| crystal | case | theory | remark | result |
|---|---|---|---|---|
| Si(100)-(2×1):H with one H per dimer atom | etch step (*Si)2(*SiH)Si(OCH3) + H2O(g) → (*Si)2Si(OCH3)(OH) + *SiH2 (H2O breaking the Si-Si dimer bond), 1.18 nm² surface cell | HSE06-D3(BJ)//r²SCAN+rVV10 with a ωB97M-V cluster correction | r2SCAN+rVV10 missed its lab check on barriers | E(TS) − E(adsorbed reactants) 1.40 eV; TS energy relative to isolated reactants 1.09 eV; reverse barrier 2.21 eV |
| amorphous SiO2 after drying, with 1.4 free OH/nm² and exposed, strained Si centers | O atom (in CH3O; bonded to C, and to Si of the surface; accepting an H bond from O) of reacted Hf(OMe)4 (split into C3H9HfO3 (on O and Si) and CH3O (on Si)), surface concentration Γ = 0.69 nm⁻² | PBEsol ΔSCF on r²SCAN+rVV10 geometries | not checked against measurements; one small patch, and a learned potential made the glass; the surface is metastable, as it has a lower form; other products may be lower | O 1s CLS vs. the central O of C–O–Hf in gaseous Hf(OMe)4 1.09 eV |
| amorphous InGaZnO4 (cooled at 270 K/ps) | Zn atom (bonded to 5 O; to 4 O without the defect; 3.49 Å from the defect) at an O vacancy holding one H (charge -1; as H on metal; the missing O was bonded to 1 In and 2 Ga; nearest metals Ga at 1.7 Å, Ga at 1.8 Å, In at 2.5 Å, Ga at 3.4 Å and Zn at 3.4 Å) | DFT (r2SCAN) | not checked against measurements; a learned potential made the glass; metals trap two of the electrons, and in HSE06 such forms are almost never as stable as charge +1; includes a lasting rearrangement of the glass; without the cell's charged background, about 0.2 eV higher per unit of positive charge; with the core hole its sign may differ | initial-state ΔBE(Zn 1s) vs. the Zn mean in the defect-free film 0.33 eV; initial-state contribution to the Zn 1s binding energy shift, referenced to the same atom with no defect present 0.56 eV |
| vacant Ge site near the interface between a SiO2 layer and the underlying Si0.75Ge0.25(001) held at the in-plane lattice constant of Si | 0.5 Å into the Si0.75Ge0.25 from interface 1, at a site bonded to 1 Ge + 3 Si, Fermi level at the VBM of Si0.75Ge0.25, against Ge | HISS | one site in one model; includes a wider rearrangement of the stack; a lower state of another sort isn't counted; not checked against measurements | formation energy (q = -2) 4.46 eV |